Our DFT code and PySCF (periodic CASCI) gives Rb2NaAlF6:Cr³⁺ under a pressure of 8 GPa a ²E energy above the ground state of 1.943 eV, a ⁴T_2 Stokes shift of 0.359 eV and an emission photon energy of 1.681 eV.
VASP and PySCF (embedded CASSCF) gives Cs2NaYF6:Cr³⁺ under a pressure of 8 GPa a ²E energy above the ground state of 2.441 eV, a Franck–Condon excitation energy of the ⁴T_2 state of 1.822 eV and an emission photon energy of 1.493 eV.
Our DFT code and PySCF (periodic CASCI) gives Mo³⁺ in K2NaAlBr6 a ²E energy above the ground state of 1.149 eV, a ⁴T_2 Stokes shift of 0.481 eV and an emission photon energy of 1.149 eV.
VASP and PySCF (embedded CASSCF) predicts that Cs2LiInF6:Cr³⁺ under a pressure of 3 GPa has a ²E energy above the ground state of 2.441 eV, a Franck–Condon excitation energy of the ⁴T_2 state of 1.763 eV and an emission photon energy of 1.402 eV.
Our DFT code and PySCF (periodic CASCI) gives Mn⁴⁺ in K2SiF6 compressed to 8 GPa a ²E energy above the ground state of 1.809 eV, a ⁴T_2 Stokes shift of 0.402 eV and an emission photon energy of 1.809 eV.
embedded-cluster CASCI(3,5) on r²SCAN orbitals predicts that Cr³⁺ in Cs2NaInCl6 has a ²E energy above the ground state of 1.728 eV, a ⁴T_2 Stokes shift of 0.336 eV and an emission photon energy of 1.020 eV.
embedded-cluster CASCI(3,5) on r²SCAN orbitals gives Rb2NaGaF6:Cr³⁺ under a pressure of 6 GPa a ²E energy above the ground state of 1.965 eV, a Franck–Condon excitation energy of the ⁴T_2 state of 1.838 eV, a ⁴T_2 Stokes shift of 0.320 eV and an emission photon energy of 1.519 eV.
embedded-cluster CASCI(3,5) on r²SCAN orbitals gives Cr³⁺ in Cs2NaGaF6 a ²E energy above the ground state of 1.958 eV, a ⁴T_2 Stokes shift of 0.357 eV and an emission photon energy of 1.355 eV.
Our DFT code and PySCF (periodic CASCI) predicts that Mn⁴⁺ in Rb2GeF6 compressed to 6 GPa has a ²E energy above the ground state of 1.800 eV, a ⁴T_2 Stokes shift of 0.408 eV and an emission photon energy of 1.800 eV.
Our DFT code and PySCF (periodic CASCI) gives Cs2NaInF6:Cr³⁺ under a pressure of 2 GPa a ²E energy above the ground state of 1.944 eV, a ⁴T_2 Stokes shift of 0.497 eV and an emission photon energy of 1.340 eV.
VASP and PySCF (embedded CASSCF) predicts that Cr³⁺ in Rb2NaScF6 has a ²E energy above the ground state of 2.444 eV, a Franck–Condon excitation energy of the ⁴T_2 state of 1.742 eV and an emission photon energy of 1.416 eV.